We ran rMS-RPBEl on a B-on-Ge substitution (BGe) in GeAs2Te4 (space group R-3m, no. 166) (1-in-4 replacement) (remark: doubtful: it includes the strain energy of another functional's geometry) and found that its energy of substitution is 2.5 eV.
When a Zr-on-Y substitution (ZrY) in B1 yttrium(III) nitride (1-in-27 replacement) is calculated with DFT-PBEsol, the energy of substitution is -0.8 eV.
When an Ag-on-Cu substitution (AgCu) in K5CuSb2 (space group R-3m, no. 166) (1-in-4 replacement) is calculated with DFT (LDA) (remark: doubtful: it includes the strain energy of another functional's geometry), the energy of substitution is -0.4 eV.
When a Zn-for-B substitution (next to 2 N) in B5N2P2As (space group I-4m2) (1 of 25 replaced) is calculated with rev-vdW-DF2 (remark: doubtful: it includes the strain energy of another functional's geometry), the energy of substitution is 0.6 eV.
We ran DFT-HSE06 on a vanadium-on-Zn substitution in ordered Cd0.5Hg0.25Zn0.25Te (space group Amm2, no. 38) (1-in-4 replacement) (remark: doubtful: it includes the strain energy of another functional's geometry) and found that its energy of substitution is 0.0 eV.
We ran HSE06+D3(BJ) on Ti substituting for Al (next to 1 Cl) in Al2Te2ClI (space group Cm) (1 in 12) (remark: doubtful: it includes the strain energy of another functional's geometry) and found that its energy of substitution is -0.2 eV.
When a Cd-on-Zn substitution (CdZn) in CeZn2Al2 (space group I4/mmm, no. 139) (1-in-10 replacement) is calculated with DFT-HSE06 (remark: doubtful: it includes the strain energy of another functional's geometry), the energy of substitution is 0.5 eV.
We ran r2SCAN+rVV10 on a Ge-on-Si substitution (GeSi) (site 4 of 4) in Co5Ni3Si4 (space group Pm, no. 6) (1-in-8 replacement) (remark: doubtful: it includes the strain energy of another functional's geometry) and found that its energy of substitution is 1.0 eV.
When an Al-on-Zn substitution (AlZn) in Sc2Rh4ZnSn (space group R-3m, no. 166) (1-in-4 replacement) is calculated with MACE-MPA-0 (machine-learned potential), the energy of substitution is -1.1 eV.
We ran DFT-PBEsol on a W-on-Pd substitution (WPd) (site 2 of 2) in D024 TiPd3 (1-in-36 replacement) (remark: doubtful) and found that its energy of substitution is 2.3 eV.
We ran DFT-HSE06 on a Nb-on-Zr substitution (NbZr) in ZrTa2AlC2 (space group P6_3/mmc, no. 194) (1-in-8 replacement) (remark: doubtful: it includes the strain energy of another functional's geometry) and found that its energy of substitution is 0.6 eV.
When a Br-on-S substitution (Br_S) (site 2 of 3) in pentavanadium octasulfide (V5S8) (space group C2/m, no. 12) (1-in-16 replacement) is calculated with DFT-r2SCAN, the energy of substitution is -0.2 eV.
We ran PET-MAD-S 1.6 (machine-learned potential) on an In-on-Pd substitution (InPd) (site 1 of 3) in ordered LaPd2Ge1.5Si0.5 (space group P-4m2, no. 115) (1-in-16 replacement) and found that its energy of substitution is 0.9 eV.
When Ni substituting for Si (next to 3 Fe) in Zr3FeSi3 (space group C2/m) (1 in 18) is calculated with DFT-r2SCAN (remark: doubtful), the energy of substitution is 1.0 eV.
We ran r2SCAN+D4 on N substituting for S (site 2 of 4) in SrB2S4 (space group Cc) (1 in 24) (remark: doubtful: the cell isn't fully relaxed) and found that its energy of substitution is 1.7 eV.
When Hf substituting for Ta in Ta2Mo9 (space group P-1) (1 in 6) is calculated with r2SCAN+D3(BJ)-ATM+SOC (remark: doubtful: it includes the strain energy of another functional's geometry), the energy of substitution is 0.2 eV.